Computed values

| crystal | system | method | remark | ⁶⁷Zn quadrupolar coupling constant C_Q [MHz] |
|---|---|---|---|---|
| amorphous InGaZnO₄ generated with a cooling rate of 270 K/ps | Zn atom (bonded to 4 O; 3.15 Å from the defect) (the higher in coupling of 2 such) at interstitial H (charge +1; as a hydroxyl; nearest metals Ga at 2.4 Å, Zn at 2.4 Å, Zn at 2.6 Å, Zn at 2.9 Å and Zn at 3.2 Å) | LAK on r²SCAN geometries | such values missed their lab check; a learned potential made the glass | 18.3 |